First-principles data

Compound; Case; Theory; Remark; Nuclear quadrupole coupling constant C_Q of ⁶⁷Zn [MHz]; Quadrupole asymmetry parameter η
amorphous mixed oxide of indium, gallium and zinc in the atomic proportions 1:1:4; "Zn atom (with a share of the trapped electrons; neighbours O at 2.00, 2.01 and 2.03 Å; nearest metal Zn at 2.61 Å; 1.9 Å from the defect) at an O vacancy (charge 0; the missing O was bonded to 4 Zn; nearest metals Zn at 1.6 Å, Zn at 1.9 Å, Zn at 1.9 Å, Zn at 3.0 Å and In at 3.6 Å)"; LAK on r2SCAN geometries; "such values missed their lab check; a learned potential made the glass"; 17.4; 0.35